{"formula": "BN", "sg": "F-43m", "case": "C on B's site next to C on N's site, charge +1, spin 1/2, about Cs symmetry, nucleus: B with 3 N at 1.53 to 1.54 Å and 1 C at 1.72 Å, 1.72 Å from the atom with the most spin", "xc": "r2SCAN on HSE06 geometries", "remark": "in a test radical the isotropic part was over 25% off the all-electron value", "isotropic ¹¹B hyperfine coupling a [MHz]": 4.16, "axial ¹¹B hyperfine coupling b (A∥ = a + 2b) [MHz]": 8.87}